r2SCAN run on GaSiBO5 [Cmcm] finished: net spin moment = 0.0 μ_B/atom
r²SCAN+rVV10 run on (O2)Al2F7 [P-1] (remark: the magnetic order is undecided) finished: net spin moment = 0.0 μ_B/atom